Calculated properties

According to PBEsol on HSE06 geometries, C on N's site next to N on O's site in Si2N2O (Cmc21) (charge -1, spin 1/2, about C1 symmetry, nucleus: C with 3 Si at 1.79 to 1.82 Å, part of the defect and with the most spin) has an isotropic ¹³C hyperfine coupling a of 41.2 MHz, an axial ¹³C hyperfine coupling b (A∥ = a + 2b) of 55.5 MHz and a net spin on the atom (in its Voronoi cell) of 0.649 electrons.